Calculated properties

At the r2SCAN level, a complex of Al substituting for Zr and La substituting for Zr in baddeleyite (ZrO2) (charge -2, atom: Zr with 7 O at 2.07 to 2.33 Å, 3.3 Å from the defect) shows a ground-state q_Bader(Zr) of 2.63 e and a change in Zr Bader charge relative to the perfect crystal of -0.03 e.